{"formula": "PaP2", "sg": "P4/nmm", "case": "neutral P-site vacancy (VP) (8-fold site), 24-atom cell, P-rich", "xc": "rMS-RPBEl", "remark": "doubtful: it includes the strain energy of another functional's geometry", "ΔEf [eV]": 1.60}
{"formula": "UFe5Si3", "sg": "P4/mmm", "case": "neutral Fe-site vacancy (VFe) (14-fold site), 36-atom cell, from the pure elements", "xc": "DFT-PBEsol", "remark": "doubtful", "ΔEf [eV]": 1.83}
{"formula": "Zr4IrGa", "sg": "P4/mcc", "case": "neutral Zr antisite on the Ir site (ZrIr), 24-atom cell, from the pure elements", "xc": "r2SCAN+SOC", "remark": "doubtful: it includes the strain energy of another functional's geometry", "ΔEf [eV]": 3.24}
{"formula": "NbMoO4", "sg": "I-4m2", "case": "neutral Nb-on-Mo antisite, 30-atom cell, from the pure elements", "xc": "DFT-r2SCAN", "ΔEf [eV]": -2.74}
{"formula": "In5AlP6", "sg": "Pmm2", "case": "neutral P-site vacancy (VP) (site 3 of 4), 24-atom cell, from the pure elements", "xc": "SevenNet-l3i5 (machine-learned potential)", "ΔEf [eV]": 2.07}
{"formula": "Pt4SSe3Te4", "sg": "Pm", "case": "neutral Pt antisite on the Te site (PtTe) (site 3 of 4), 24-atom cell, from the pure elements", "xc": "vdW-DF", "remark": "doubtful: it includes the strain energy of another functional's geometry", "ΔEf [eV]": 0.39}
{"formula": "TaRhCoZn", "sg": "F-43m", "case": "neutral Zn-site vacancy (VZn), 32-atom cell, from the pure elements", "xc": "SevenNet-0 (machine-learned potential)", "ΔEf [eV]": 1.39}
{"formula": "Hf2Zr4CN5", "sg": "Pmmm", "case": "neutral C antisite on the N site (CN) (site 2 of 3), 48-atom cell, from the pure elements", "xc": "N12", "remark": "doubtful: it includes the strain energy of another functional's geometry", "ΔEf [eV]": 1.31}
{"formula": "MoO3", "sg": "Pnna", "case": "neutral F interstitial defect (F_i), 32-atom cell, O-rich", "xc": "MS0", "remark": "doubtful: it includes the strain energy of another functional's geometry", "ΔEf [eV]": 1.07}
{"formula": "Sc3Rh7P4", "sg": "C2/m", "case": "neutral Sc-site vacancy (VSc) (14-fold site), 28-atom cell, from the pure elements", "xc": "DFT-PBEsol", "ΔEf [eV]": 3.87}
{"formula": "YIr4Ge6", "sg": "I-42m", "case": "neutral H interstitial defect (H_i), 33-atom cell, from the pure elements", "xc": "PET-OMat-S (machine-learned potential)", "ΔEf [eV]": 0.59}
{"formula": "LaHfRh2", "sg": "P4/mmm", "case": "neutral Rh vacancy, 32-atom cell, from the pure elements", "xc": "DFT-HSE06", "remark": "doubtful: it includes the strain energy of another functional's geometry", "ΔEf [eV]": 2.21}
{"formula": "Ti4MnSe8", "sg": "I-4m2", "case": "neutral Ti-site vacancy (VTi), 26-atom cell, from the pure elements", "xc": "DFT-HSE06", "remark": "doubtful: it includes the strain energy of another functional's geometry", "ΔEf [eV]": 3.63}
{"formula": "ZrTi2SiO8", "sg": "Cmmm", "case": "neutral Si-site vacancy (VSi), 48-atom cell, from the pure elements", "xc": "MACE-MPA-0+D3(BJ) (machine-learned potential)", "ΔEf [eV]": 13.28}
{"formula": "antarcticite (CaH12O6Cl2)", "case": "neutral O-site vacancy (VO) (4-fold site), 42-atom cell, from the pure elements", "xc": "SevenNet-l3i5 (machine-learned potential)", "ΔEf [eV]": 3.33}
{"formula": "Ti2Pd3Te8Se2", "sg": "P3m1", "case": "neutral Ti antisite on the Pd site (TiPd) (site 3 of 3), 45-atom cell, from the pure elements", "xc": "optB88-vdW", "remark": "doubtful: it includes the strain energy of another functional's geometry", "ΔEf [eV]": -1.35}